Simulation summary

Task: estimate the DFT-PBEsol result for zinc-blende ZnS [No. 216] (+2% uniaxial strain along [111], other dimensions held).
Answer: calculated smallest direct gap 1.957 eV
In the lab, unstrained ZnS (zinc blende, F-43m) shows a band gap of 3.7 eV.

Q: What does vdW-DF-cx give for AlNi$_{2}$PtCu$_{4}$ [No. 166] (at 12 GPa)?
A: The density of states within about 0.2 eV of the Fermi level is 0.481 states/eV per atom.

Task: estimate the HSE06@PBE result for ordered Hf$_{0.75}$Zr$_{0.25}$O$_{2}$ [No. 25].
Answer: calculated smallest direct gap 6.454 eV

Task: estimate the rSCAN result for GaAl [R-3m] (-2% biaxial strain in the (0001) plane) (remark: doubtful: the k-mesh, or the interpolation on it, may be too coarse).
Answer: volume 16.9 Å³/atom

Q: What does DFT-PBEsol give for hcp Co [P63/mmc] (remark: doubtful)?
A: The mean Fermi velocity is 3.471 10⁵ m/s.

Q: What does PET-OMat-S (machine-learned potential) give for TiNaAs [No. 129]?
A: The volume is 21.4 Å³/atom.

Q: What does r2SCAN+rVV10 give for TiZrCa$_{2}$O$_{6}$ [No. 38] (remark: doubtful)?
A: The hole mass (harmonic mean over directions) is 1.701 m_e.

Q: What does GFN1-xTB (tight binding) give for 4H-Ge (+0.75% biaxial strain in the (0001) plane)?
A: The energy relative to the unstrained cell is 1.185 meV/atom and the mean in-plane stress, positive in tension is 1.025 GPa.

Q: What does DFT-PBE give for Ca$_{5}$As$_{3}$H [No. 193]?
A: The electron effective mass is 0.94 m_e.

Task: estimate the DFT-PBEsol result for Sb$_{2}$Se$_{5}$ [No. 14].
Answer: electron effective mass 0.42 m_e

Task: estimate the MACE-MPA-0 (machine-learned potential) result for AlCuPtAs [No. 31] (remark: doubtful: it relaxed to a cell whose proportions differ from the given one's by over 8%; without LO-TO splitting).
Answer: highest zone-center phonon 277 cm-1

Q: What does DFT (LDA) give for AuCs [No. 221] (on the lattice of RbAu) (remark: without LO-TO splitting)?
A: The highest zone-center phonon is 85 cm-1.

Q: What does DFT-PBEsol give for FeMn [No. 129] (+0.75% biaxial strain in the (001) plane)?
A: The magnetic moment is 1.49 μB/atom.

Q: What does DFT-PBEsol give for AlAg [No. 59]?
A: The density of states at the Fermi level is 0.230 states/eV per atom.

Q: What does MACE-MPA-0 (machine-learned potential) give for GaCuOSe [No. 156] (remark: without LO-TO splitting)?
A: The highest zone-center phonon is 304 cm-1.

Task: estimate the GFN1-xTB (tight binding) result for a 2D sheet of ordered ZrSe$_{1.5}$S$_{0.5}$ (-3% biaxial strain in its plane).
Answer: hole mass (harmonic mean over directions) 0.359 m_e, energy relative to the unstrained cell 16.10 meV/atom and mean in-plane stress, positive in tension -2.124 N/m